Q: What does PBEsol give for diffusion of the interstitial C along the (110) twin boundary in MnP-type NiSi (remark: not checked against measurements)?
A: The migration barrier Em, [001] direction is 1.41 eV, the migration barrier Em, [11̄0] direction is 1.41 eV, the lowest-direction migration energy relative to bulk is 0.47 eV and the migration barrier in the easiest direction minus the bulk's, plus the segregation energy is -0.26 eV.

Task: estimate the r2SCAN-D4//rev-vdW-DF2 result for solid Zn(C11H11N2)2 (C11H11N2 has SMILES Cc1cc(C)c(-c2ccccn2)[n-]1) (molecular crystal, space group P-1, 4 formula units per primitive cell) (remark: the same calculation in rev-vdW-DF2 missed its lab check on differences between like compounds).
Answer: ΔE_sub (static, no vibrations) 149.1 kJ mol⁻¹, subl. enthalpy (298 K, ΔE_static − 2RT approximation) 144.1 kJ mol⁻¹ and D4 dispersion correction to the static sublimation energy 97.2 kJ mol⁻¹

Task: estimate the r²SCAN result for an O atom (bonded to 3 In and 1 Zn; 3.26 Å from the defect) at an O vacancy holding one H (charge -1; as H on metal; the missing O was bonded to 2 In and 1 Ga; nearest metals In at 1.6 Å, In at 2.1 Å, Ga at 2.4 Å, Zn at 3.6 Å and In at 3.9 Å) in amorphous mixed oxide of indium, gallium and zinc in the atomic proportions 10:1:1 (remark: not checked against measurements; a learned potential made the glass; it may ionize in a larger cell; metals trap two of the electrons, and in HSE06 such forms are almost never as stable as charge +1; without the cell's charged background, about 0.2 eV higher per unit of positive charge; with the core hole its sign may differ).
Answer: O 1s binding energy shift in the initial-state approximation, relative to the O mean in the pristine film -0.11 eV and defect-induced initial-state shift in the O 1s binding energy of the same atom -0.08 eV

Q: What does r2SCAN+rVV10//rev-vdW-DF2 give for the reaction Ru(acac)* → Ru(CH3C(O)CHC(CH2)O)* + H* on Al/Ru-terminated RuAl(110) (acac: acetylacetonate) (remark: this method puts whole depositions too far uphill; the slab's lower magnetic state isn't used)?
A: The reaction energy with each species adsorbed separately is -0.69 eV.

Q: What does r2SCAN+rVV10 give for a 6-atom Pt cluster on β-Si3N4(10-10) with 4.5 NH2 and 4.5 NH per nm² (lowest form found, unreacted with the surface) (remark: this method missed its lab check; a lower flat form between the capping groups may have been missed; rests on an intact structure that is metastable against reacting with the surface; the flat form isn't level)?
A: The E_f/atom, referenced to the bulk metal is 1.75 eV, the cluster binding energy per atom with respect to atoms in vacuum (> 0 if bound) is 4.36 eV, the fragmentation energy into adsorbed clusters of 4 and 2 atoms is 2.74 eV and the fragmentation energy into adsorbed clusters of 3 and 3 atoms is 2.30 eV.

Q: What does RPBE on r2SCAN geometries give for a recoiling S atom in MoS2 (2H polytype, bonded to 3 Mo, 150-atom cell at 0 K, at r2SCAN+rVV10's lattice, kicked about 3° off [10-10], 65° from pointing at a bonded neighbour, on a line that passes 1.4 Å from the Mo atom 3.7 Å ahead, one trajectory after a recoil of 15.7 eV) (remark: not checked against measurements)?
A: The total formation energy of the relaxed residual defects is 5.85 eV.

Task: estimate the rev-vdW-DF2 result for Ti(CH3)2Cp2 adsorbed on N/Ti-terminated TiN(100) (remark: this method missed its lab check).
Answer: adsorption energy E_ads (negative = bound) -0.87 eV and formation energy relative to Ti(s), CH₄(g) and H₂(g) 10.58 eV

Q: What does optB88-vdW//rev-vdW-DF2 give for CH₃OH on the (321) surface of molybdenum precovered with 6.3 iodine atoms per nm² (simulation cell of 1.11 nm² in the surface plane) (remark: the same calculation in rev-vdW-DF2 missed its lab check on clean surfaces)?
A: The adsorption energy E_ads (negative = bound) is -0.78 eV and the adsorption energy penalty vs. the clean surface (positive = weaker binding) is 0.27 eV.